First-principles data

- one Li atom on free-standing monolayer h-BN with a four-atom hole (one B and its three neighbours): RPBE on r2SCAN+rVV10 geometries (remark: the same calculation in r2SCAN+rVV10 missed its lab check) binding energy at the most stable site, relative to the free atom (positive = bound) 1.06 eV, ΔE$_{min}$ (ref. adatom on pristine sheet) -1.13 eV
- lone aluminum atom on a free-standing one-layer 1T-HfSe$_2$ membrane with two Se vacancies, one in each face and as near each other as possible: RPBE on r2SCAN+rVV10 geometries (remark: the same calculation in r2SCAN+rVV10 missed its lab check; the empty opening is metastable) binding energy at the most stable site, relative to the free atom (positive = bound) 2.46 eV, transition-state energy relative to the isolated atom, for passage through the sheet -1.71 eV, ΔE$_{min}$ (ref. adatom on pristine sheet) -0.48 eV, energy relative to an adatom on the pristine sheet at the transition state for passing through 0.27 eV
- one Co atom on free-standing monolayer GaS with one S vacancy in the upper face: HSE06+rVV10 on r2SCAN+rVV10 geometries (remark: the same calculation in r2SCAN+rVV10 missed its lab check) binding energy at the most stable site, relative to the free atom (positive = bound) 3.84 eV, transition-state energy relative to the isolated atom, for passage through the sheet -0.88 eV, ΔE$_{min}$ (ref. adatom on pristine sheet) -2.89 eV, energy relative to an adatom on the pristine sheet at the transition state for passing through 0.07 eV
- NiAl in Pm$\bar{3}$m, #221, C-C pair (C off-centre on a vacant Ni site), structure type CsCl, 108 sites per supercell, solutes 3.18 Å apart and their lattice sites 2.86 Å apart, 1 host neighbour in common, coordination of each C: 1 Ni, 4 Al: RPBE on rescaled r2SCAN geometries (remark: not checked against measurements; the lone C has another site of nearly the same energy; may include binding to the vacancy beside C) E$_{bind}$ (> 0 attractive, < 0 repulsive) 0.240 eV
- one antimony atom on free-standing monolayer 1H-WSe$_2$ with a vacancy of one tungsten and all its six selenium neighbours: r2SCAN+rVV10 (remark: this method missed its lab check; the empty opening is metastable) binding energy at the most stable site, relative to the free atom (positive = bound) 6.38 eV, energy relative to bulk Sb at its deepest site -3.59 eV, ΔE$_{min}$ (ref. adatom on pristine sheet) -6.13 eV
- Co in Fm$\bar{3}$m, #225, O-O pair (interstitial O), 108-site supercell, pair separation 3.66 Å, 1 common host neighbor, each O coordinated by 6 Co: r2SCAN meta-GGA (remark: not checked against measurements; r2SCAN overstates cobalt's moment) E$_{bind}$ (> 0 attractive, < 0 repulsive) -0.212 eV
- single Al adatom on suspended single-layer 1H-MoS$_2$ in which one vertical S pair is replaced by O: RPBE on r2SCAN+rVV10 geometries (remark: the same calculation in r2SCAN+rVV10 missed its lab check) binding energy at the most stable site, relative to the free atom (positive = bound) 1.55 eV, transition-state energy relative to the isolated atom, for passage through the sheet 2.21 eV, ΔE$_{min}$ (ref. adatom on pristine sheet) -0.56 eV, energy relative to an adatom on the pristine sheet at the transition state for passing through 3.20 eV
- single carbon atom on an unsupported h-BN monolayer missing one nitrogen atom, the relaxed defect's two sides differ, and one is called the upper: RPBE-D3(0) on r2SCAN+rVV10 geometries (remark: barely checked against measurements) binding energy at the most stable site (relative to the free atom, positive if bound) 10.42 eV
- one Re adatom on unsupported graphene with a four-atom hole (a C and its three first neighbours) whose 6 dangling bonds are each passivated by one H: HSE06+rVV10 on r2SCAN+rVV10 geometries (remark: the same calculation in r2SCAN+rVV10 missed its lab check; a second code binds it more weakly; a lower state that displaces an atom of the sheet isn't counted) binding energy at the most stable site, relative to the free atom (positive = bound) 1.74 eV
- one Na atom on free-standing monolayer h-BN with a divacancy: rev-vdW-DF2 on r2SCAN+rVV10 geometries (remark: the same calculation in r2SCAN+rVV10 missed its lab check) binding energy at the most stable site, relative to the free atom (positive = bound) 3.57 eV, transition-state energy relative to the isolated atom, for passage through the sheet -1.48 eV, ΔE$_{min}$ (ref. adatom on pristine sheet) -3.42 eV, energy relative to an adatom on the pristine sheet at the transition state for passing through -1.33 eV
- single Bi atom on freestanding pristine monolayer 1T-PtSe$_2$: RPBE on r2SCAN+rVV10 geometries (remark: the same calculation in r2SCAN+rVV10 missed its lab check; may not be converged) binding energy at the most stable site, relative to the free atom (positive = bound) 0.21 eV, transition-state energy relative to the isolated atom, for passage through the sheet 2.21 eV
- single In atom on S-deficient freestanding monolayer 1T-PtS$_2$, one S atom removed from the top surface: rev-vdW-DF2 on r2SCAN+rVV10 geometries (remark: the same calculation in r2SCAN+rVV10 missed its lab check) binding energy at the most stable site, relative to the free atom (positive = bound) 2.64 eV, transition-state energy relative to the isolated atom, for passage through the sheet -0.32 eV, ΔE$_{min}$ (ref. adatom on pristine sheet) -1.06 eV, energy relative to an adatom on the pristine sheet at the transition state for passing through 1.27 eV